{"formula": "ThBi", "sg": "Imma", "xc": "WC", "electronic DOS in a window of about ±0.4 eV centered on the Fermi energy [states/eV per atom]": 1.006}
{"formula": "Ag4Co3IrTe8", "sg": "R-3m", "case": "-3% biaxial strain in the (0001) plane", "xc": "r2SCAN+SOC", "electronic DOS in a window of about ±0.4 eV centered on the Fermi energy [states/eV per atom]": 0.371}
{"formula": "SrMnZn3", "sg": "Pm-3m", "xc": "DFT-r2SCAN", "remark": "not the ground state", "electronic DOS in a window of about ±0.4 eV centered on the Fermi energy [states/eV per atom]": 0.760, "arithmetic mean of the Voigt and Reuss shear moduli [GPa]": 13.40, "aggregate Young's modulus Y (VRH) [GPa]": 36.32, "largest single-site spin moment (m_max) [Bohr magnetons]": 3.540, "Voigt-Reuss-Hill Poisson ratio ν_VRH": 0.355}
{"formula": "Ba3Ag3Cd2InGe6", "sg": "F222", "xc": "DFT (LDA)", "electronic DOS in a window of about ±0.4 eV centered on the Fermi energy [states/eV per atom]": 0.270}
{"formula": "Pd8Sn3", "sg": "C2/m", "case": "+1.5% uniaxial strain along [100]", "xc": "DFT-r2SCAN", "remark": "doubtful: the average over energy may be far from the value at the Fermi level itself, and can even change the other way", "electronic DOS in a window of about ±0.4 eV centered on the Fermi energy [states/eV per atom]": 0.405}
{"formula": "Mo2InGaO8", "sg": "Imm2", "case": "+3% shear strain between [001] and [010]", "xc": "DFT-PBEsol", "electronic DOS in a window of about ±0.4 eV centered on the Fermi energy [states/eV per atom]": 0.379, "DOS spin polarization near E_F [%]": 39.58, "largest single-site spin moment (m_max) [Bohr magnetons]": 0.549, "E(ε) − E(0) [meV/atom]": 3.297, "tangential stress [GPa]": 3.126}
{"formula": "Pd9AgBi2", "sg": "P4/mmm", "case": "at 2 GPa", "xc": "DFT-r2SCAN", "electronic DOS in a window of about ±0.4 eV centered on the Fermi energy [states/eV per atom]": 0.594}
{"formula": "SrNiPdAlSi", "sg": "Pma2", "case": "on the lattice of SrNiPdGaSi", "xc": "DFT-PBEsol", "electronic DOS in a window of about ±0.4 eV centered on the Fermi energy [states/eV per atom]": 0.621}
{"formula": "MgMnCoPt", "sg": "P-42m", "xc": "DFT-r2SCAN", "electronic DOS in a window of about ±0.4 eV centered on the Fermi energy [states/eV per atom]": 0.621, "DOS spin polarization near E_F [%]": -37.65, "largest single-site spin moment (m_max) [Bohr magnetons]": 3.736}
{"formula": "Ti8CoZn3", "sg": "P4/mmm", "case": "+3% shear strain between [110] and [001]", "xc": "DFT-PBEsol", "electronic DOS in a window of about ±0.4 eV centered on the Fermi energy [states/eV per atom]": 0.901, "DOS spin polarization near E_F [%]": -0.47, "largest single-site spin moment (m_max) [Bohr magnetons]": 0.360, "E(ε) − E(0) [meV/atom]": 4.162, "tangential stress [GPa]": 3.013}
{"formula": "Mn2Pd4SiGe", "sg": "Amm2", "case": "spins alternating (110) planes", "xc": "MS-B86bl", "electronic DOS in a window of about ±0.4 eV centered on the Fermi energy [states/eV per atom]": 0.387, "largest single-site spin moment (m_max) [Bohr magnetons]": 4.020}
{"formula": "CrZn3", "sg": "I4/mmm", "case": "spins alternating (110) planes", "xc": "DFT-r2SCAN", "electronic DOS in a window of about ±0.4 eV centered on the Fermi energy [states/eV per atom]": 0.435, "largest single-site spin moment (m_max) [Bohr magnetons]": 3.499, "energy relative to the FM-initialized state [meV per Cr atom]": 22.01}
{"formula": "Sc8Ge4O", "sg": "R-3m", "case": "at 5 GPa", "xc": "DFT-PBEsol", "remark": "doubtful: the average over energy may be far from the value at the Fermi level itself, and can even change the other way", "electronic DOS in a window of about ±0.4 eV centered on the Fermi energy [states/eV per atom]": 0.846}
{"formula": "Hf4NbMoSe6Te6", "sg": "P1", "xc": "DFT-HSE06", "electronic DOS in a window of about ±0.4 eV centered on the Fermi energy [states/eV per atom]": 0.184, "DOS spin polarization near E_F [%]": 19.02, "largest single-site spin moment (m_max) [Bohr magnetons]": 1.252}
{"formula": "Sn9Si2C", "sg": "P3m1", "case": "-2.4% uniaxial strain along [1-100]", "xc": "MS-B86bl", "electronic DOS in a window of about ±0.4 eV centered on the Fermi energy [states/eV per atom]": 0.204}
{"formula": "Ba2CoPtN", "sg": "P4/mmm", "case": "at 2 GPa", "xc": "DFT-PBEsol", "electronic DOS in a window of about ±0.4 eV centered on the Fermi energy [states/eV per atom]": 0.435, "largest single-site spin moment (m_max) [Bohr magnetons]": 0.757}
{"formula": "ZrRu2Si3", "sg": "I4/mmm", "xc": "DFT-PBEsol", "electronic DOS in a window of about ±0.4 eV centered on the Fermi energy [states/eV per atom]": 0.716}
{"formula": "Zr8Cu2AsP", "sg": "P4/m", "case": "at 20 GPa", "xc": "AM05", "electronic DOS in a window of about ±0.4 eV centered on the Fermi energy [states/eV per atom]": 0.792}
{"formula": "Ni9AuSn2", "sg": "P-3m1", "xc": "DFT (LDA)", "electronic DOS in a window of about ±0.4 eV centered on the Fermi energy [states/eV per atom]": 1.212}
{"formula": "Ru4CoIr7", "sg": "C2", "case": "-3.6% uniaxial strain along [010], other dimensions held", "xc": "DFT-r2SCAN", "electronic DOS in a window of about ±0.4 eV centered on the Fermi energy [states/eV per atom]": 0.903, "E(ε) − E(0) [meV/atom]": 43.02, "stress along the uniaxial loading direction (positive for tension) [GPa]": -29.77}
{"formula": "MnLi4Au", "sg": "Cmmm", "xc": "HSE03", "remark": "not the ground state", "electronic DOS in a window of about ±0.4 eV centered on the Fermi energy [states/eV per atom]": 0.376, "largest single-site spin moment (m_max) [Bohr magnetons]": 4.525}
{"formula": "C14 YOs2", "sg": "P6_3/mmc", "xc": "DFT-PBEsol", "electronic DOS in a window of about ±0.4 eV centered on the Fermi energy [states/eV per atom]": 0.931}
{"formula": "TiRhPtZn", "sg": "I-4m2", "xc": "DFT-PBEsol", "electronic DOS in a window of about ±0.4 eV centered on the Fermi energy [states/eV per atom]": 0.589, "ω_max(Γ) of the simulation cell [cm^-1]": 281.1}
{"formula": "NbW3Se7Te", "sg": "P3m1", "xc": "rMGGAC", "electronic DOS in a window of about ±0.4 eV centered on the Fermi energy [states/eV per atom]": 0.245}
{"formula": "Fe5Al6", "sg": "Immm", "case": "+0.5% biaxial strain in the (010) plane", "xc": "DFT-PBEsol", "electronic DOS in a window of about ±0.4 eV centered on the Fermi energy [states/eV per atom]": 0.892, "DOS spin polarization near E_F [%]": -42.31, "largest single-site spin moment (m_max) [Bohr magnetons]": 1.772, "E(ε) − E(0) [meV/atom]": 0.548, "mean in-plane stress (negative in compression) [GPa]": 1.190}
{"formula": "AuCu2GaS4", "sg": "Fmm2", "xc": "DFT-r2SCAN", "electronic DOS in a window of about ±0.4 eV centered on the Fermi energy [states/eV per atom]": 0.582}
{"formula": "FeSnPb", "sg": "Ima2", "case": "spins alternating (001) planes", "xc": "DFT-PBEsol", "electronic DOS in a window of about ±0.4 eV centered on the Fermi energy [states/eV per atom]": 0.586, "largest single-site spin moment (m_max) [Bohr magnetons]": 2.029, "energy difference E − E(FM start) [meV per Fe atom]": -33.52}
{"formula": "Sn2VMo2Te10", "sg": "P-3m1", "xc": "r2SCAN+SOC", "electronic DOS in a window of about ±0.4 eV centered on the Fermi energy [states/eV per atom]": 0.672, "largest single-site spin moment (m_max) [Bohr magnetons]": 2.134, "maximum absolute local orbital moment [Bohr magnetons]": 0.067}
{"formula": "ScCu4As2", "sg": "P42/mnm", "case": "on the lattice of ScCu4P2", "xc": "DFT-r2SCAN", "electronic DOS in a window of about ±0.4 eV centered on the Fermi energy [states/eV per atom]": 0.282}
{"formula": "HfZrC2", "sg": "P-3m1", "xc": "DFT-r2SCAN", "electronic DOS in a window of about ±0.4 eV centered on the Fermi energy [states/eV per atom]": 0.164, "configurational energy (P63/mmc ordering taken as zero) [meV/atom]": 8.872}
{"formula": "mu-Ta7Co6", "xc": "DFT-PBEsol", "electronic DOS in a window of about ±0.4 eV centered on the Fermi energy [states/eV per atom]": 1.033}
{"formula": "Al3S4", "sg": "Fd-3m", "xc": "DFT-r2SCAN", "electronic DOS in a window of about ±0.4 eV centered on the Fermi energy [states/eV per atom]": 0.233, "energy difference ΔE with respect to the C2/m phase [meV/atom]": -43.50}